Simulation summary

Q: What does hybrid DFT (HSE06) give for Al on Hf's site in HfO2 (P42/nmc) (remark: not checked against measurements)?
A: The maximum stable charge state is 1 e and the lowest thermodynamically stable charge state is -1 e.

Q: What does r²SCAN with HSE06 band edges give for an interstitial O atom in wurtzite InN (remark: a charge may not be stable; a lower state may be missing; a further charge may be stable; this method missed its lab check)?
A: The maximum stable charge state is 2 e.